{"compound": "zincblende GaAs", "space_group": "F-43m", "system": "O_As-Be_Ga complex, charge -1, spin 1/2, about Cs symmetry, nucleus: As with 4 Ga at 2.44 to 2.46 Å, 2.46 Å from the atom with the most spin", "method": "r²SCAN on HSE06 geometries", "remark": "this charge is never the stable one", "quadrupole coupling eQVzz/h of ⁷⁵As [MHz]": 17.4, "net spin on the atom (in its Voronoi cell) [electrons]": 0.062}
{"compound": "wurtzite GaN", "system": "Ca_Ga-As_N complex, charge +2, spin 1/2, about C1 symmetry, nucleus: As with 1 N at 1.88 Å and 2 Ga at 2.36 to 2.38 Å, part of the defect and with the most spin", "method": "DD-PBE0 on HSE06 geometries", "quadrupole coupling eQVzz/h of ⁷⁵As [MHz]": -221, "net spin on the atom (in its Voronoi cell) [electrons]": 0.424}